Simulation summary

ScTeI, P substituting for Te in a sheet, 1 in 12 | GGA-PBEsol | electron work function: 5.49 eV